DFT results

electron-induced loss of a singly charged oxygen cation from gas-phase CrO2(OH)2 leaving neutral CrO(OH)2 and 2 free electrons / ωB97M-V//ωB97X-D3(BJ) (remark: not checked against measurements; unsure, as CCSD(T) disagrees; the double hybrid and the other functionals disagree) / thermodynamic threshold energy at 0 K 17.61 eV
gas-phase dissociative electron attachment e⁻ + MoEtCl → MoCl + C2H5⁻ / B2GP-PLYP-D3(BJ)//ωB97X-D3(BJ) (remark: not checked against measurements) / thermodynamic threshold energy at 0 K 2.87 eV
gas-phase dissociative ionization e⁻ + Ta(NtBu)H → TaH⁺ + NtBu + 2 e⁻ / B2GP-PLYP-D3(BJ)//ωB97X-D3(BJ) (remark: not checked against measurements; a ground state's spin is unsure; lacks the spin-orbit correction) / thermodynamic threshold energy at 0 K 13.54 eV
gas-phase ion-pair formation e⁻ + SH(NMe2) → S(NMe2)⁺ + H⁻ + e⁻ / B2GP-PLYP-D3(BJ)//ωB97X-D3(BJ) (remark: not checked against measurements) / thermodynamic threshold energy at 0 K 9.99 eV
gas-phase ion-pair formation e⁻ + InH2(NMe2) → InH(NMe2)⁺ + H⁻ + e⁻ / ωB97M-V//ωB97X-D3(BJ) (remark: not checked against measurements) / thermodynamic threshold energy at 0 K 8.79 eV
electron-impact ion-pair formation from gas-phase SeCl(NH2) yielding SeCl⁺ and NH2⁻ / CCSD(T)//ωB97X-D3(BJ) (remark: not checked against measurements) / thermodynamic threshold energy at 0 K 11.20 eV
gas-phase dissociative ionization e⁻ + Mo(NtBu)H → MoH + NtBu⁺ (rearranged) + 2 e⁻ / PBE0-D3(BJ)//ωB97X-D3(BJ) (remark: not checked against measurements) / thermodynamic threshold energy at 0 K 9.81 eV
reaction AlH2Br(g) + e⁻ → AlHBr⁺(g) + H⁻(g) + e⁻ / CCSD(T)//ωB97X-D3(BJ) (remark: not checked against measurements) / thermodynamic threshold energy at 0 K 10.13 eV
the gas-phase dissociative ionization e⁻ + PHCl2 → PCl2 + H⁺ + 2 e⁻ / r2SCAN-D4//ωB97X-D3(BJ) (remark: not checked against measurements) / thermodynamic threshold energy at 0 K 16.49 eV
gas-phase dissociative ionization e⁻ + RhCp(OH2) → RhCp⁺ + H2O + 2 e⁻ / r2SCAN-D4//ωB97X-D3(BJ) (remark: not checked against measurements) / thermodynamic threshold energy at 0 K 7.16 eV
gas-phase dissociative electron attachment e⁻ + Ru(EtCp)(CO)2 → Ru(CO)2⁻ + EtCp / B2GP-PLYP-D3(BJ)//ωB97X-D3(BJ) (remark: not checked against measurements) / thermodynamic threshold energy at 0 K 2.84 eV
gas-phase dissociative electron attachment e⁻ + Et2S2 → CH3CH2SSCH2CH2⁻ (as loosely held pieces) + H, parent molecule: diethyl disulfide / PBE0-D3(BJ)//ωB97X-D3(BJ) (remark: not checked against measurements) / thermodynamic threshold energy at 0 K 2.20 eV
gas-phase dissociative electron attachment e⁻ + SnF4(NMe3) → SnF3(NMe3) + F⁻ / PBE0-D3(BJ)//ωB97X-D3(BJ) (remark: not checked against measurements) / thermodynamic threshold energy at 0 K 1.42 eV
gas-phase dissociative ionization e⁻ + MoCl(OEt) → MoCl + OEt⁺ (rearranged) + 2 e⁻ / CCSD(T)//ωB97X-D3(BJ) (remark: not checked against measurements) / thermodynamic threshold energy at 0 K 10.00 eV
electron-impact ion-pair formation from gas-phase IrO(OH) yielding IrO⁺ and OH⁻ / r2SCAN-D4//ωB97X-D3(BJ) (remark: not checked against measurements) / thermodynamic threshold energy at 0 K 12.18 eV
gas-phase dissociative electron attachment e⁻ + B(SiMe3)Cl2 → BCl2⁻ + SiMe3 / PBE0-D3(BJ)//ωB97X-D3(BJ) (remark: not checked against measurements) / thermodynamic threshold energy at 0 K 2.53 eV